DFT results

crystal & symmetry & functional & result \\
\hline
Ba3SrTaNbSe9 & P3m1 & HSE06 & average volume per atom 31.4 Å³ per atom \\
Y2TiAlC & P4/mmm & PBEsol & mean density of states in a window of roughly ±0.4 eV centred on EF 0.769 states/eV per atom; G_Hill 74.22 GPa; E_VRH 179.0 GPa; ω_max(Γ) of the simulation cell 519.3 cm⁻¹; ν (Hill average) 0.206; aggregate compressional wave velocity VP 6.687 km s⁻¹ \\